DFT results

[r2SCAN on HSE06 geometries] zinc-blende GaAs (F-43m), O on As's site next to a vacancy of Ga, charge 0, spin 1, about Cs symmetry, nucleus: As with 3 Ga at 2.44 to 2.46 Å, with the most spin, mean of 2 alike (remark: the isotropic part lacks core polarization; in a test radical the isotropic part was over 25% off the all-electron value): isotropic hyperfine coupling to arsenic-75 = 189 MHz, axial hyperfine interaction parameter b for ⁷⁵As (where A∥ = a + 2b) = 59.5 MHz